{"formula": "In5Te2Se2S", "sg": "R3m", "case": "P substituting for S, 1 in 4", "xc": "HSE06", "energy of substitution [eV]": 0.62}